compound	symmetry	case	theory	remark	result
monoclinic HfO2	P21/c	titanium incorporated on the hafnium sublattice neighboring nitrogen at an interstitial site, net spin moment: 0 μB for charge +3, 1 μB for charge +2, metastable defect configuration for charge +3	r²SCAN	-	mass-weighted displacement ΔQ between the charge states (+3/+2) 2.40 amu^½ Å; largest displacement of an atom between the charge states (+3/+2) 0.15 Å
rutile (TiO2)	-	chromium incorporated on the titanium sublattice, spin state with total moment 0 μB for defect charge +2 and 1 μB for defect charge +1	r²SCAN	depends on the cell's size	mass-weighted displacement ΔQ between the charge states (+2/+1) 3.30 amu^½ Å; largest displacement of an atom between the charge states (+2/+1) 0.18 Å